DFT results

formula  symmetry  case  method  lowest ω$_{opt}$(Γ) (< 0 if imaginary) [cm⁻¹]
Pb$_3$Si  P6$_3$mc  -  PET-OMat-S (machine-learned potential)  11.35
Al$_8$Ni$_4$Co$_3$Rh  P4/mmm  -  PET-OMat-S (machine-learned potential)  60.17
MoReS4  -  sheet, +3% biaxial strain in its plane  PET-OMAD-S (machine-learned potential)  96.24
TiHfSe$_4$  Cmmm  -  PET-OMat-S (machine-learned potential)  -54.89
Ge$_2$BiSb$_3$Te$_8$  R3m  -  PET-MAD-S 1.6 (machine-learned potential)  13.91
Pd$_3$PtGe$_2$Si$_2$  Pm  -  PET-MAD-S 1.6 (machine-learned potential)  67.07
Cu$_4$PtSc  F$\bar{4}$3m  -  PET-OMat-S (machine-learned potential)  89.54
CuAg$_3$Co$_2$  P2/m  -  EAM (force field)  59.01